| formula | symmetry | case | theory | result |
|---|---|---|---|---|
| Cr2Mn | P-3m1 | - | HSE06 | density of electronic states g(E) within roughly 0.2 eV on either side of the Fermi level 0.750 states/eV per atom; mean Fermi speed 5.057 10⁵ m/s |
| Ir₅CrV₄ | P4/mmm | - | PBEsol | density of electronic states g(E) within roughly 0.2 eV on either side of the Fermi level 1.046 states/eV per atom; arithmetic mean of the Voigt and Reuss shear moduli 141.9 GPa; polycrystalline Young's modulus (Hill) 369.1 GPa; C11 571.5 GPa; C12 109.6 GPa; C13 242.4 GPa |
| Cu₂AgMg | I4̄m2 | (100) face, 5.8 Å thick layer | HSE06 | density of electronic states g(E) within roughly 0.2 eV on either side of the Fermi level 0.287 states/eV per atom |
| AlFeGe | P4/nmm | - | mTASK | density of electronic states g(E) within roughly 0.2 eV on either side of the Fermi level 0.485 states/eV per atom |